First-principles data

Crystal; Space group; Theory; Remark; V/N [Å³ per atom]
ordered ScSi₀.₅Ge₀.₅; Pm, monoclinic; MACE-MPA-0 (machine-learned potential); -; 19
CoIrRu₁₆; C2/m, monoclinic; GFN1-xTB (tight binding); -; 14
Cs2TeCl4Br2; I4/mmm; hybrid DFT (HSE06); -; 36
Sr2ZnNP; P21/m; DFT-PBEsol; -; 21
LaCoC2; Cc; DFT (r2SCAN); -; 13
Ni₂PtF₈; C2/m, monoclinic; MACE-MPA-0 (machine-learned potential); not the ground state; 12
Ba₃Zn₂Sn₄; C2/m, monoclinic; DFT (r2SCAN); -; 33
Ba2SnTe3; P-3m1; DFT (r2SCAN); -; 40
Hf₄CuAg₃Ge₈; I-42m, tetragonal; DFT-PBEsol; -; 17
strontium hexafluorogermanate; R-3m, rhombohedral; optB88-vdW; -; 13
Ni₉PbGe₂; P-3m1, trigonal; DFT (r2SCAN); -; 12
Sn6SSe5; C2/m; DFT-PBEsol; -; 26
SrCaCuN; Cmcm, orthorhombic; hybrid DFT (HSE06); -; 22
OsBiSe; P2₁/c, monoclinic; SevenNet-l3i5 (machine-learned potential); -; 22
La₃Y₂; R-3m, rhombohedral; PET-OMAD-S (machine-learned potential); -; 33
GaIn3Sb2PAs; Pm; DFT (r2SCAN); -; 29
ordered In₀.₂₅Al₀.₂₅Ga₀.₅As₀.₅P₀.₅; Pm, monoclinic; OFR2; -; 23
TiPd₂Zn₃; P4mm, tetragonal; DFT-PBEsol; -; 14
Ca3YPd4; P4/mmm; MACE-MPA-0 (machine-learned potential); -; 22
Sc₃SeS₂; C2/m, monoclinic; DFT (r2SCAN); -; 19
CoS2O6F2; P-3; rVV10; -; 13
Sn₂Te₃; R-3m, rhombohedral; DFT (LDA); -; 30
Ag₃Pd₅; Imm2, orthorhombic; DFT-PBEsol; -; 15
LaCuAs; Cmcm; PET-OMat-S (machine-learned potential); -; 22